crystal  space group  theory  result
CdGe2O5  Pbam  the study of doping limits (r2SCAN, against HSE06's band edges)  p-type doping limit relative to the valence band maximum 1.62 eV; depth of the n-type pinning level below the bottom of the conduction band -0.79 eV
Zn3TeSe2  P3m1  the study of doping limits (r2SCAN, against HSE06's band edges)  p-type doping limit relative to the valence band maximum -0.91 eV; depth of the n-type pinning level below the bottom of the conduction band -0.17 eV
Li₂MgGeSe₄  P2₁  the study of doping limits (r2SCAN+rVV10, against HSE06's band edges)  p-type doping limit relative to the valence band maximum 0.92 eV; depth of the n-type pinning level below the bottom of the conduction band 1.41 eV; min(n-type doping limit below CBM, p-type doping limit above VBM) 0.92 eV
KSbO₂  C2/c  the study of doping limits (r2SCAN+rVV10, against HSE06's band edges)  p-type doping limit relative to the valence band maximum 0.25 eV
GeS2  P42/nmc  the study of doping limits (r2SCAN+rVV10, against HSE06's band edges)  p-type doping limit relative to the valence band maximum -0.49 eV; depth of the n-type pinning level below the bottom of the conduction band -0.21 eV; larger of the doping-limit offsets EC − E_lim(n) and E_lim(p) − EV -0.21 eV
CaZn₄O₅  Cmc2₁  the study of doping limits (r2SCAN, against HSE06's band edges)  p-type doping limit relative to the valence band maximum 0.20 eV; depth of the n-type pinning level below the bottom of the conduction band -0.72 eV
ZnAl₄P₂Se₄  C222  the study of doping limits (r2SCAN, against HSE06's band edges)  p-type doping limit relative to the valence band maximum 1.10 eV; depth of the n-type pinning level below the bottom of the conduction band 0.19 eV; min(n-type doping limit below CBM, p-type doping limit above VBM) 0.19 eV
Ba₄GeP₄  P4̄3n  the study of doping limits (r2SCAN, against HSE06's band edges)  p-type doping limit relative to the valence band maximum 0.24 eV; depth of the n-type pinning level below the bottom of the conduction band 0.16 eV